Computed values

Task: estimate the DFT (r2SCAN) result for the W atom occupying one Sc site at a Σ11 (113)/[1-10] symmetric tilt grain boundary in Cu3Au-type Al3Sc (substituting on the most open Sc site, one solute atom per 1.11 nm²) (remark: not checked against measurements).
Answer: segregation energy E_seg (zero: solute substituting in bulk Al3Sc, negative: bound) 0.31 eV